Calculated properties

According to Boltzmann equation in PET-MAD, on a structure that the potential relaxed and DFT didn't, MgHg₂ZnTe₄ [I-4, no. 82] (temperature: 300) has a κC/(κP + κC) at 300 K (phonon BTE, ML potential) of 5.00 %, a fraction of the scattering of heat-carrying phonons arising from four-phonon (4ph) processes at 300 K in a Boltzmann transport calculation with a machine learning interatomic potential (MLIP) of 28.0 %, a thermal-conductivity-weighted median phonon mean free path at 300 K from the BTE with a machine-learning interatomic potential of 102.3 nm, a MLIP lattice thermal conductivity in the a direction at 300 K from the phonon BTE of 1.30 W m-1 K-1, a κph,b (300 K, MLIP + BTE) of 1.30 W m-1 K-1 and a lattice thermal conductivity along the c axis at 300 K (BTE, MLIP) of 1.39 W m-1 K-1.
According to r2SCAN+rVV10, Sb₂TeS₂ [C2/m, no. 12] has a thermal-conductivity-weighted median phonon mean free path at 300 K from r2SCAN BTE calculations of 8.4 nm, an average LTC at 300 K excluding isotope scattering, from r2SCAN Boltzmann transport calculations of 1.06 W m-1 K-1, a 4-phonon to total scattering rate ratio for heat-carrying modes (phonon BTE, r2SCAN, 300 K) of 18.6 % and a κL along the highest-κ direction at 300 K (r2SCAN, BTE) of 2.05 W m-1 K-1.
At the HSE06 level, MgCr₂V₂Se₈ [Imm2, no. 44] shows a calculated minimum vertical gap between the valence and conduction bands of 0.58 eV.
According to AMSET without the carriers' screening of phonons (r2SCAN's bands fitted to HSE06's, with spin-orbit coupling), cubic Sr₂Si (temperature: 900, bands: hse06, carriers: electrons, doping: 19) has an AMSET-calculated electron mobility μe at 900 K of 9 cm²/(V s), an electron mobility μe at 900 K along the second-highest-mobility axis (AMSET) of 9 cm²/(V s), a polar optical phonon (POP) fraction of intrinsic electron scattering at 900 K of 86 %, an intrinsic electron–polar-phonon scattering rate at 900 K of 235.1 per ps, an electron mobility at n = 10¹⁹ cm⁻³ and 900 K (AMSET) of 9 cm²/(V s) and an electrical conductivity at an electron concentration of 10¹⁹ cm⁻³ and 900 K (AMSET) of 17 S/cm.
According to r2SCAN+U, MgPt3O6 [Cmmm] has a net spin moment of 0.00 Bohr magnetons per atom.
According to r2SCAN, from the optical spectrum, Li8Pr7Ge10 [Cmmm] has a conduction-electron plasma energy of 1.94 eV.
At the r2SCAN+rVV10 level, perovskite HoScO₃ shows a ΔHf of -3.96 eV atom⁻¹.
According to G₀W₀@r2SCAN, Pt₂ZnGa₂ [P-3m1, no. 164] has an inelastic lifetime τ of 2 eV electrons in the G0W0 approximation of 16.8 fs, a G₀W₀ IMFP for 2 eV electrons of 13.7 nm, a G₀W₀ IMFP for 5 eV electrons of 3.3 nm, a hot-hole lifetime at 2 eV (G0W0) of 11.2 fs and a G0W0 hole inelastic mean free path at 2 eV of 4.2 nm.